* Li2HfO3 in C2/c, Mn on Hf's site, in the growth that favours it most: r2SCAN with HSE06 band edges (remark: further charges may be stable) formation energy with Fermi level at valence band top (charge +1) -0.15 eV, formation energy with Fermi level at valence band top (charge 0) 0.51 eV
* cubic Bi3Ga5O12 in Ia-3d, vanadium replacing gallium, defect on 24d at 0.38, 0, 0.25, under the growth conditions where it forms most easily: r2SCAN with HSE06 band edges (remark: further charges may be stable) formation energy with Fermi level at valence band top (charge +1) -0.93 eV
* ZnBr2 in I41/acd, Mn on Zn's site, in the growth that favours it most: r2SCAN+rVV10 with HSE06 band edges (remark: further charges may be stable) formation energy with Fermi level at valence band top (charge +1) -0.04 eV, formation energy with Fermi level at valence band top (charge 0) 0.27 eV
* tetragonal CdGeN2 in I-42d, manganese replacing germanium, in equilibrium with the competing phases the host would decompose into: r2SCAN with HSE06 band edges formation energy with Fermi level at valence band top (charge +3) -0.62 eV, formation energy with Fermi level at valence band top (charge +2) -0.64 eV, formation energy with Fermi level at valence band top (charge +1) -0.14 eV
* orthorhombic BaGeO3 in P212121, interstitial barium, in the growth limit that most favours this defect: r2SCAN with HSE06 band edges (remark: further charges may be stable) formation energy with Fermi level at valence band top (charge +2) -3.67 eV
* double perovskite NaCa2IO6, interstitial oxygen, in equilibrium with the competing phases the host would decompose into: r2SCAN with HSE06 band edges formation energy with Fermi level at valence band top (charge +2) 0.56 eV, formation energy with Fermi level at valence band top (charge +1) 1.05 eV
* triclinic CaGeO3 in P-1, antimony replacing germanium, 2i site at (0.15, 0.91, 0.22), under the growth conditions most favorable for the defect: r2SCAN with HSE06 band edges (remark: further charges may be stable) formation energy with Fermi level at valence band top (charge +1) -1.40 eV, formation energy with Fermi level at valence band top (charge 0) 2.21 eV, formation energy with Fermi level at valence band top (charge -1) 5.81 eV
* triclinic C20H14N2O2 in P-1, fluorine replacing oxygen, 2i site at (0.41, 0.47, 0.73), in equilibrium with the host's decomposition products: r2SCAN+rVV10 with HSE06 band edges (remark: further charges may be stable) formation energy with Fermi level at valence band top (charge +1) 0.28 eV
* monoclinic CdPtGeO5 in C2/c, lithium replacing cadmium, in equilibrium with the competing phases the host would decompose into: r2SCAN with HSE06 band edges (remark: further charges may be stable) formation energy with Fermi level at valence band top (charge 0) 0.70 eV, formation energy with Fermi level at valence band top (charge -1) 1.29 eV
* β-K2SO4-type Ba2SiO4, nickel replacing silicon, in the growth limit that most favours this defect: r2SCAN with HSE06 band edges formation energy with Fermi level at valence band top (charge +2) -0.82 eV, formation energy with Fermi level at valence band top (charge +1) -0.46 eV, formation energy with Fermi level at valence band top (charge 0) 0.80 eV
* Ga7BN8 in Cm, interstitial N, in the growth that favours it most: r2SCAN with HSE06 band edges (remark: further charges may be stable) formation energy with Fermi level at valence band top (charge +3) 1.40 eV
* monoclinic Bi14Mo5O36 in C2, tin replacing bismuth, 4c site (0.24, 0.0, 0.81), most favorable growth conditions for this defect: r2SCAN with HSE06 band edges formation energy with Fermi level at valence band top (charge +1) -0.72 eV